DFT results

crystal	symmetry	case	functional	remark	result	experimental value
HCHO on a (2×2)-O overlayer at hcp hollows on Ru(0001), θ_O = 1/4 ML	-	coverage 0.99 per nm², intact	rev-vdW-DF2	-	d_min(C_ads-Ru_surf) 2.14 Å	-
4H-SiC	P63mc	interstitial H next to interstitial O, in its lowest form at each charge	r²SCAN	not checked against measurements	trap level E_t − E_v (1+/1-) 1.98 eV; pressure coefficient of ε(+1/-1) − E_V 4 meV/GPa; pressure coefficient of E_C − ε(+1/-1) -1 meV/GPa	-
Ia-3 In2O3 containing 1.9×10²¹ Zr atoms/cm³ in place of 6.25% of the In atoms	-	periodic array of neutral dopants, site beside 6 O, at the undoped r2SCAN lattice, site symmetry 2, no spin-orbit coupling	LAK on r2SCAN geometries	the same calculation in HSE06 missed its lab check; another form is close in energy, and other methods may prefer it	calculated electron-induced band gap change in the pristine host (jellium model, equal carrier density) -0.014 eV; optical band gap widening (undoped host, same electron concentration, jellium background) 1.671 eV; optical effective mass for the same electron doping modelled by a uniform neutralising background instead of dopants 0.462 m_e; intraband plasma frequency of the pure host at equal electron doping with a homogeneous neutralizing background 2.39 eV	-
the aqueous equilibrium [TaO(OH)3(H2O)2] + C6H5NO2 ⇌ [TaO(C6H4NO2)(OH)2(H2O)] + 2 H2O	-	ligand, in any protonation state: picolinate	ωB97M-V/SMD//B3LYP-D4 with no outer waters	not checked against measurements, and ωB97M-V/SMD's mean absolute error on binding constants is 8.1 log units	log10(K_eq) at T = 25 °C 8.1; ΔG°_rxn(25 °C) -46.5 kJ/mol	-
the gas-phase reaction AlMe2(NEt2) → AlHMe2 + EtN=CHMe	-	-	ωB97M-V//PBE0-D3(BJ) in PySCF	not checked against measurements	enthalpy of reaction at 298 K 166.1 kJ/mol	-
Al(iPr-amd)(C2H5)2 adsorbed on Al-terminated θ-CuAl2(001)	-	iPr-amd: N,N'-diisopropylacetamidinate	detailed balance with unit sticking on r2SCAN+rVV10//rev-vdW-DF2	the same calculation in rev-vdW-DF2 missed its lab check on binding energies	log10(k_des/s⁻¹) at 200 °C 10.4; log10(k_des/s⁻¹) at 300 °C 12.5; log10(k_des/s⁻¹) at 400 °C 13.9	-
reaction Ir(chd)* → Ir(cyclo[CH2CHCHCHCHCH])* + H* on Ir(211)	-	chd: 1,3-cyclohexadiene	rev-vdW-DF2	this method missed its lab check; the barrier may be far too high, as the path may not begin at the reactant's lowest pose	barrier height from the adsorbed reactant to the transition state 0.72 eV	-
amorphous SiO2 on amorphous InGaZnO4	-	model's 6 O atoms bonded to two In and one Ga in the amorphous InGaZnO4 in a stack	PBEsol on HSE06 geometries	atoms' shifts narrowly missed their lab check; one small model of the interface	mean initial-state O 1s BE shift vs. the mean line inside the a-InGaZnO4 -0.30 eV; lowest initial-state shift ΔE_B of the O 1s level relative to its mean in the interior of the amorphous InGaZnO4 -0.72 eV; highest initial-state O 1s binding energy shift with respect to the average inside the a-InGaZnO4 0.08 eV	-
bare NiAl(110) surface	-	surface Ni atom (bonded to 6 Al and 4 Ni, and to Si of the adsorbate; 0.1 Å below the adsorbate-free surface's top heavy atom) beside reacted SiBr4 (split into Br3Si (on Al and Ni) and Br (on Al and Ni)), coverage 1.08 per nm²	r2SCAN ΔSCF on r2SCAN+rVV10 geometries	its lab check passed, but had no case like this; other products may be lower	Ni 2p3/2 core-electron binding energy (CEBE) from E_F on a scale anchored to one measured line 853.52 eV; ΔBE(Ni 2p3/2) vs. the substrate peak 0.65 eV; Ni 2p3/2 CLS in the initial-state approximation, relative to the substrate peak 0.63 eV; final-state component of the Ni 2p3/2 CLS (referenced to the substrate line) 0.02 eV	-
diamond cubic Si	Fd-3m	interstitial Mo	DD-RSH-CAM	a lower state may be missing; less sure for a partly filled d or f shell; this method missed its lab check	trap level E_t − E_v (1+/0) 0.30 eV; trap depth E_c − E_t (1+/0) 0.79 eV	Si (Fd-3m): defect level above the valence band = 0.28 eV (for Mo, donor, interstitial, activation energy), defect level above the valence band = 0.28 eV (for Mo, donor, interstitial)
C	Fd-3m	B on C's site, charge -1, no free-carrier scattering, 1e20 defects/cm³	PBEsol (partly with r2SCAN force constants) + T-matrix and Boltzmann transport	the same calculation in r2SCAN missed its lab check on dopants that give free carriers	lattice thermal conductivity κ_L at 300 K for a boundary mean free path of 20 nm 78.3 W/mK; lattice thermal conductivity κ_L at 300 K for a boundary mean free path of 100 nm 303 W/mK; lattice thermal conductivity κ_L at 300 K for a boundary mean free path of 1000 nm 1070 W/mK	-
2-electron reduction of [SnCl3(H2O)3]⁺ to [SnCl3]⁻ and 3 H2O in aqueous solution	-	-	ωB97M-V/SMD//B3LYP-D4 with no outer waters and a literature proton hydration energy	this method missed its lab check; the method's mean absolute error on like measurements is 0.49 V	E°_red (vs. SHE) 0.72 V	-
a-SiO2 (4.1 OH/nm²)	-	band of the antisymmetric N-C stretch of CH3 bonded to N (mixed with the rock of CH3 bonded to N; one mode per cell) at the reacting site after the step O-H* + O-Hf(C5H5)(NMe2)2* → (O)2Hf(C5H5)(NMe2)* + HNMe2 (earlier: HfCp(NMe2)3 binds at O-H and loses NMe2 as HNMe2), 1.5 nm² cell	PBEsol	not checked against measurements; one small patch, and a learned potential made the glass; the product may have lower forms; rough, from few k-points	infrared intensity per cell, sum of the two in-plane polarizations 36 km/mol	-
N_O in amorphous In-Ga-Zn-O (In:Ga:Zn = 5:1:3)	-	at an O site originally bonded to Ga at 1.92 Å, Zn at 2.14 Å, In at 2.26 Å, In at 2.28 Å, Fermi level at the conduction band minimum, against ½N2 and ½O2	HSE06 (relaxed in HSE06)	a learned potential made the glass; not checked against measurements, and a related check on crystals missed; one site in one model	defect formation energy E^f[X^q] for q = +1 4.99 eV; defect formation energy E^f[X^q] for q = 0 4.84 eV; defect formation energy E^f[X^q] for q = -1 3.68 eV	-
clean Ni(111)	-	ordered monolayer of the thiol C4H10S (R-SH → RS* + ½ H2, R = butyl), 5.5 molecules per nm², 2 per cell	BEEF-vdW on rev-vdW-DF2 geometries	not checked against measurements	ΔE_rxn per molecule (vs uncoated surface + gas, negative if favourable) -1.39 eV; WF of the uncoated surface 5.28 eV	-
α-Al2O3	R-3c	Ge on Al's site next to Si on Al's site, charge -2, atom: O with 1 Si at 1.63 Å and 2 Al at 1.84 to 1.86 Å, 1.6 Å from the defect	r²SCAN	-	ground-state q_Bader(O) -1.67 e; O Bader charge variation ΔQ with respect to the perfect lattice 0.01 e	-
bare CoSi2(111), ending in a Si-Co-Si trilayer	-	C atom (bonded to 3 H and S) of intact adsorbed MeSH, coverage 0.91 per nm²	PBEsol ΔSCF on r2SCAN+rVV10 geometries	its lab check passed, but had no case like this	C 1s core-electron binding energy (CEBE) from E_F on a scale anchored to one measured line 284.78 eV	-
Ni solute at the Σ19(116)[1-10] symmetric tilt GB in bcc Mo	-	substituting for Mo, 1.63 solute atoms per nm²	LAK + Landauer transport	the same calculation in r2SCAN missed its lab check on pure metals' clean boundaries; may not be converged	segregation-induced change in GB specific resistance -0.099 fΩ m²; RA product 0.798 fΩ m²; average probability of electron reflection 48.7 %; ballistic Landauer conductance per unit area 0.6107 ×10¹⁵ S/m²	-
gas-phase reaction Mg(dmap)2 + H2O → Mg(OH)(dmap) + Hdmap	-	dmap: 1-dimethylamino-2-propoxo	CCSD(T)//PBE0-D3(BJ)	not checked against measurements	enthalpy of reaction at 298 K 74.5 kJ/mol	-
polar orthorhombic (Pca21) HfO2 with Sc on 6.25% of the cation sites and compensating vacancies on 1.56% of the O sites	-	(111) film at -3% biaxial strain, one quasi-random Hf30Sc2O63 cell, single domain, axis 1 the long one and 3 along the polarization as counted from fluorite	r²SCAN	not checked against measurements	stiffness tensor element c44 92 GPa; stiffness tensor element c55 96 GPa; stiffness tensor element c66 135 GPa	-
amorphous HfO2 surface with an initial OH density of 6.7 nm⁻², after uptake of 6.7 HF nm⁻²	-	1.20 nm² cell	r2SCAN+rVV10	a rebuilt layer, which a real surface needn't reach; one patch of a glass that a learned potential made	mean net atomic charge (Bader) of added H with 1 O neighbors 0.64 e; r(H-O), average bond length for added H atoms bonded to 1 O 0.981 Å	-
symmetric tilt boundary on the (11-25) plane of hcp hafnium, rotation axis [1-100]	-	-	PBEsol+SOC + Landauer transport	the same calculation in r2SCAN missed its lab check; a lower structure may exist; may depend on the cell's size	RA product 2.81 fΩ m²; average probability of electron reflection 61.6 %; ballistic Landauer conductance per unit area 0.2190 ×10¹⁵ S/m²	-
zinc blende Al0.83Sc0.17N doped with 16.7% La on the cation sites	-	stress-free, one quasi-random Al32Sc8La8N48 cell	r2SCAN+rVV10	not checked against measurements	a-axis lattice constant 4.636 Å	-
Cu(111)-mediated dissociation BHN(C(CH3)(NCH(CH3)2))(CH(CH3)2)_ad → BN(C(CH3)(NCH(CH3)2))(CH(CH3)2)_ad + H_ad	-	-	rev-vdW-DF2	this method missed its lab check	barrier height from the adsorbed reactant to the transition state 0.33 eV	-
gas-phase dissociative ionization e⁻ + ZnCl(OMe) → Zn(OMe)⁺ + Cl + 2 e⁻	-	-	B2GP-PLYP-D3(BJ)//ωB97X-D3(BJ)	not checked against measurements	E_th (thermochemical, 0 K) 12.75 eV	-
•N=Si2 center near the interface of Si3N4 on Si(001)	-	1.6 Å into the amorphous Si3N4 from interface 2, total charge 0, reaction: N-H → bare N + H in a nearby bond	r2SCAN + transition-state theory with a kT/h prefactor	one path at one site in one model; not checked against measurements	common logarithm of the forward rate coefficient in s⁻¹, with zero-point correction, at 125 °C -22.8; common logarithm of the forward rate coefficient in s⁻¹, with zero-point correction, at 400 °C -8.0; log10 of the ZPE-corrected reverse rate constant in s⁻¹ at 125 °C 2.0; log10 of the ZPE-corrected reverse rate constant in s⁻¹ at 400 °C 6.7	-
InGaZnO4 (amorphous, low density, 5.24 g/cm³)	-	Ga atom (bonded to 4 O; 3.98 Å from the defect) at interstitial H (charge +1; as a hydroxyl; nearest metals Ga at 2.4 Å, Ga at 2.5 Å, Zn at 2.9 Å, Zn at 3.1 Å and Ga at 3.2 Å)	LAK on r2SCAN geometries	such values missed their lab check; a learned potential made the glass	⁷¹Ga QCC (C_Q) -34.0 MHz	-
amorphous multicomponent oxide with In, Ga and Zn cations in a mole ratio of 1:1:2	-	O atom (bonded to 1 Ga and 2 Zn; 2.48 Å from the defect) at interstitial H (charge -1; as H on metal; nearest metals Ga at 1.7 Å, In at 1.9 Å, Zn at 2.7 Å, In at 3.1 Å and Zn at 3.2 Å)	LAK on r2SCAN geometries	such values missed their lab check; a learned potential made the glass; usually not the lowest form at this charge	¹⁷O NMR quadrupolar coupling parameter C_Q 4.60 MHz	-
SiF2I2* → SiF2I* + I* step on ruthenium/silicon-terminated CsCl-type RuSi(110)	-	-	r2SCAN+rVV10//rev-vdW-DF2	not checked against measurements; an adsorbed state has a lower form, perhaps behind a barrier	reaction energy E_rxn, non-interacting separate adsorbates -1.94 eV	-
gaseous InMe(nPr)⁺	-	singlet, cation of: methyl(propyl)indium	ωB97X-D3(BJ)	-	shortest In–C bond length (central atom to ligand) 2.085 Å; maximum In–C distance (central atom to ligand) 2.103 Å; angle between two In–C bonds 180 degrees	-
gas-phase dissociation InMe(OEt) → In(OEt) + CH3	-	-	ωB97M-V//ωB97X-D3(BJ)	not checked against measurements	0 K bond dissociation energy 0.66 eV	-
the aqueous cleavage of the Si-H bond of Si(OSiH3)2(SiH3)-H (a cluster model of silicon's native oxide) by F⁻	-	3 further explicit waters, etchant at 1 mol/L, associative path	DLPNO-CCSD(T)/CBS//B3LYP-D4 plus ωB97M-V/SMD solvation	this method missed its lab check; no saddle was found, so a constrained structure stands in for it	ΔG of TS1 for Si-F bond formation at 25 °C with respect to the separate reactants 57.7 kJ/mol	-